DFT results

With HSE06+D3(BJ), we obtain for a sheet of Te2Se (R3m) (1 layer) a theoretical band gap of 1.15 eV.

Calculations on tetragonal LaBi3 (100) (I4/mmm) (film 9.4 angstroms in thickness) with HSE06 yield a theoretical band gap of 0.00 eV.